Crystal  Symmetry  Case  Functional  Remark  Result
Cs4PtO4  I4/m  -  TM  doubtful: it includes the strain energy of another functional's geometry  energy of formation -1.13 eV per atom
Zr2Rh2Au  P4/mbm  Ti substituting for Zr, 1 in 12  HSE  -  density of states within about 0.4 eV of the Fermi level 0.503 states/eV per atom
Cu2Ru10Ir15Co9  P3, No. 143  far pair  r²SCAN  -  shortest distance between the two Cu atoms 4.840 Å
ZnVO3  P-1, No. 2  -  GGA-PBEsol  -  energy of formation -1.92 eV per atom
Cs2ThCl6  P-3m1, No. 164  neutral Cl vacancy defect (Vac_Cl), 27-atom cell  r²SCAN  -  mean outward shift of the defect site's first shell of neighbours 0.080 Å; largest shift of a host atom 0.236 Å
Gd2Pd4Si3Ge  Amm2, No. 38  -  HSE  -  volume 17.5 Å³ per atom
Al3AsSb2  I-4m2, No. 119  -  HSE  -  volume 27.1 Å³ per atom
HfZrCS  P-3m1, No. 164  neutral S vacancy defect (Vac_S), 32-atom cell  r²SCAN+D3(BJ)+SOC  -  density of states within about 0.4 eV of the Fermi level 0.250 states/eV per atom